compound; symmetry; case; functional; remark; result
MnBr2; C2/m, #12; -; LDA; doubtful; conduction-band effective mass 1.96 m_e
ordered Ta0.8Nb0.2C; I4/mmm, #139; sheared by +2.4% between the [001] and [110] axes; PBE; -; "mean nearest-neighbour distance 2.233 angstrom; shortest Nb–neighbor distance in the first coordination shell 2.240 angstrom; first-shell Nb bond distance (max.) 2.248 angstrom"
wurtzite BeS; -; -; PBEsol; without LO-TO splitting; ω_max(Γ) 609 1/cm
RuFe3Sn4; R3, #146; -; PBE; -; net spin moment 0.63 μB per atom
LiTl2Bi3Se6; C2/m, #12; -1.5% isotropic strain within the (010) plane; HSE06@PBE; -; calculated minimum direct energy gap 1.041 eV
Mn2GaAlSn2; P4mm; -; r²SCAN; -; net spin moment 1.08 μB per atom
Cs2Sn2BrCl5; I4/mmm; -; SevenNet-0 (machine-learned potential); -; lowest q = 0 optical phonon frequency ν_opt (minus sign if imaginary) -56.64 1/cm
Ba2LaTaO6; Pmm2, #25; at p = 2 GPa; HSE06@PBE; -; calculated band-gap energy 4.55 eV
Rb2Cr2Al2O7; P-3m1, #164; -; PBE+U; -; max. atomic spin moment m_s 2.910 μB
Cu6InSn; P4/mmm, #123; -; PBE; -; volume 14.5 A^3/atom
InGa2P3; C222; -; PBEsol; -; volume 21.8 A^3/atom
Pt3TeSe5; P3m1, #156; +4.5% isotropic strain within the (0001) plane; vdW-DF-cx; doubtful: the average over energy may be far from the value at the Fermi level itself, and can even change the other way; D(E) averaged from about 0.2 eV below to about 0.2 eV above E_F 0.299 states/eV per atom
LaAl6; P4/nbm, #125; -; rSCAN; -; volume 20.6 A^3/atom
SnGeBi4Te8; -; nanosheet, -1% in-plane uniaxial strain perpendicular to the shortest lattice vector; HSEsol; doubtful: the k-points may have missed a band edge, or a crossing of bands; IP 5.32 eV
B1 ScS; -; -; PBEsol; -; "D(E) averaged from about 0.2 eV below to about 0.2 eV above E_F 0.505 states/eV per atom; average electron speed at the Fermi level 7.534 10⁵ m/s"
ordered Ge0.625Si0.375; Cm, #8; -4.5% isotropic strain within the (001) plane; PET-OMAD-S (machine-learned potential); -; "energy relative to the unstrained structure 44.51 meV/atom; average in-plane normal stress (+ tensile, − compressive) -7.645 GPa"